Calculated properties

γ′-TaCo₃, Ag_Co, on 1 of 24 sublattice sites | BEEF-vdW | substitutional energy 1.79 eV
monoclinic CaNiSi₂ (calcium nickel silicide) (C2/c), Pb_Si (4-fold site), on 1 of 16 sublattice sites | vdW-DF2 (remark: doubtful: it includes the strain energy of another functional's geometry) | substitutional energy 1.63 eV
β-HgS (F-43m), Bi substituting for S, 1 in 16 | optB88-vdW (remark: doubtful: it includes the strain energy of another functional's geometry) | substitutional energy 1.87 eV
Ge9Si5 (Cm), Sn substituting for Si (site 2 of 5), 1 in 15 | optB88-vdW (remark: doubtful: it includes the strain energy of another functional's geometry) | substitutional energy 0.21 eV